Simulation summary

HfZrO4 (P21), H on O's site, an ordered alloy, on the 2a site with 2 Zr + 1 Hf + 1 O neighbours at a mean 2.21 Å
functional: r2SCAN
remark: this charge state isn't settled
nearest-neighbour H–Zr distance, charge state -2: 1.99 Å
off-center displacement of H (charge state -2): 0.51 Å
nearest-neighbour H–Zr distance, charge state -3: 1.89 Å
off-center displacement of H (charge state -3): 0.74 Å